Hf2PbB in P63/mmc / DFT (r2SCAN) / computed band gap 0.00 eV
YSiB2 in Pbam / DFT (r2SCAN) / net spin moment 0.00 μB/atom
ThCr2Si2-type BaPd2As2 / DFT (PBE) / formation energy -0.76 eV per atom
La5Pb3N in I4/mcm / DFT (PBE) / cell volume per atom 32.2 A^3/atom
Rb2BaAs2 in R3m / hybrid DFT (HSE06) / formation energy -0.69 eV per atom
La3HgN in Pm-3m / DFT (PBE) / net spin moment 0.00 μB/atom
MgWO4 in F-43m / DFT (r2SCAN) / ρ 2.88 g/cm^3 / energy relative to competing phases 104 meV/atom / cohesive energy (E_coh) 6.06 eV per atom [experiment: MgWO4 (P2/c): density 6.89 g/cm³]
LiLuTe2 in R-3m / r²SCAN+rVV10 / computed band gap 1.33 eV
Li2RuO4 in Pc / DFT (r2SCAN) / largest site-resolved magnetic moment 0.81 μB / magnetization 0.00 T / magnetic energy difference ΔE = E_other − EFM (lowest-energy other order) -5 meV per magnetic atom
SrAl2Se4 in Ama2, start: r²SCAN / G0W0 from r²SCAN / smallest direct energy gap from single-shot GW with r²SCAN orbitals and eigenvalues 4.69 eV / offset of the smallest direct gap above the band gap in G0W0 starting from r2SCAN 0.08 eV
spinel LiTi2O4 in Fd-3m, bands: r2scan, kelvin: 600 / r²SCAN+DMFT on the frontier bands at 600 K, paramagnetic / PM-phase bandgap Eg with the frontier bands treated in DMFT 0.0 eV / mass enhancement from frontier-band DMFT 1.5 / paramagnetic-state persistent on-site moment (one Cartesian component) from dynamical mean-field theory on the frontier bands 0.2 μB / instantaneous m_loc along one axis (DMFT, frontier bands) 0.70 μB
BeInAsTe in Pmn21 / r²SCAN+rVV10 / cell volume per atom 25.1 A^3/atom
PdSn in Pnma / DFT (PBEsol) / net spin moment 0.00 μB/atom
FeNiGe in Pnma / DFT (r2SCAN) / shear modulus G 61.5 GPa / E 163 GPa
Lu3Ir2Ge3 in Cmcm / DFT (r2SCAN) / formation energy -0.98 eV per atom
LiCaN in P4/nmm / DFT (r2SCAN) / cell volume per atom 11.9 A^3/atom